Simulation summary

compound, symmetry, case, functional, remark, DOS near EF (about ±0.4 eV) [states/eV per atom], near-EF spin polarization [%], total spin moment per cell [μB], maximum atom-resolved spin moment [μB]
MoAl5, P6322, "Mn substituting for Al (site 1 of 3), 1 in 30", HSE, doubtful: the cell isn't fully relaxed, 0.172, 5.60, 4.851, 4.166